Calculated properties

At the DFT-r2SCAN level, wurtzite GaN with Mg on 25% of the cation sites and Ti on 25% of the cation sites (stress-free, one quasi-random Ga24Mg12Ti12N48 cell) (remark: not checked against measurements) shows a static permittivity perpendicular to c (at fixed strain) of 11.07 and a static permittivity along c (at fixed strain) of 12.84.

According to DFT-r2SCAN, wurtzite GaN containing 16.7 at.% lanthanum relative to total cations ((0001) film, -1% biaxial strain, one Ga₄₀La₈N₄₈ SQS) (remark: not checked against measurements) has a static permittivity perpendicular to c (at fixed strain) of 12.57 and a static permittivity along c (at fixed strain) of 14.44.

At the DFT (LDA) level, wurtzite ZnO with 8.33% Li and 8.33% B on the cation sublattice (relaxed lattice parameters and positions (zero stress), one Zn₄₀Li₄B₄O₄₈ SQS, no configurational averaging) (remark: not checked against measurements) shows a static permittivity perpendicular to c (at fixed strain) of 9.82 and a static permittivity along c (at fixed strain) of 9.88.

At the DFT (LDA) level, wurtzite GaN containing 8.33 at.% antimony relative to total cations (relaxed lattice parameters and positions (zero stress), one Ga₄₄Sb₄N₄₈ SQS, no configurational averaging) (remark: not checked against measurements) shows a static permittivity perpendicular to c (at fixed strain) of 13.03 and a static permittivity along c (at fixed strain) of 14.52.

At the DFT-r2SCAN level, wurtzite AlN containing 4.17 at.% iron relative to total cations (relaxed lattice parameters and positions (zero stress), one Al₄₆Fe₂N₄₈ SQS, no configurational averaging) shows a static permittivity perpendicular to c (at fixed strain) of 8.03 and a static permittivity along c (at fixed strain) of 9.47.

According to DFT (LDA), wurtzite AlN with Ca on 16.7% of the cation sites and V on 8.33% of the cation sites (stress-free, one quasi-random Al36Ca8V4N48 cell) has a static permittivity perpendicular to c (at fixed strain) of 10.79 and a static permittivity along c (at fixed strain) of 12.57.

At the DFT-HSE06 level, wurtzite Al0.67Sc0.33N with Gd on 4.17% of the cation sites (stress-free, one quasi-random Al30Sc16Gd2N48 cell) shows a static permittivity perpendicular to c (at fixed strain) of 9.59 and a static permittivity along c (at fixed strain) of 13.45.

At the DFT-r2SCAN level, wurtzite GaN with 12.5% Ca and 12.5% Zr on the cation sublattice (relaxed lattice parameters and positions (zero stress), one Ga₃₆Ca₆Zr₆N₄₈ SQS, no configurational averaging) (remark: not checked against measurements) shows a static permittivity perpendicular to c (at fixed strain) of 11.19 and a static permittivity along c (at fixed strain) of 13.37.

According to DFT (LDA), titanium-doped wurtzite Zn₀.₆₇Mg₀.₃₃O (2.08% of the cation sites) with 2.08% compensating cation vacancies (relaxed lattice parameters and positions (zero stress), one Zn₃₀Mg₁₆TiO₄₈ SQS, no configurational averaging) (remark: not checked against measurements) has a static permittivity perpendicular to c (at fixed strain) of 7.77 and a static permittivity along c (at fixed strain) of 9.03.

According to r2SCAN+rVV10, wurtzite AlN with Li on 2.08% of the cation sites and Ti on 4.17% of the cation sites (stress-free, one quasi-random Al45Ti2LiN48 cell) has a static permittivity perpendicular to c (at fixed strain) of 8.17 and a static permittivity along c (at fixed strain) of 9.90.

At the r2SCAN+rVV10 level, wurtzite AlN with 25% Mg and 12.5% Ta on the cation sublattice ((0001) film, 0% biaxial strain, one Al₃₀Mg₁₂Ta₆N₄₈ SQS) (remark: not checked against measurements) shows a static permittivity perpendicular to c (at fixed strain) of 8.86 and a static permittivity along c (at fixed strain) of 11.20.

At the DFT-r2SCAN level, wurtzite GaN containing 16.7 at.% lanthanum relative to total cations (relaxed lattice parameters and positions (zero stress), one Ga₄₀La₈N₄₈ SQS, no configurational averaging) (remark: not checked against measurements) shows a static permittivity perpendicular to c (at fixed strain) of 12.82 and a static permittivity along c (at fixed strain) of 14.58.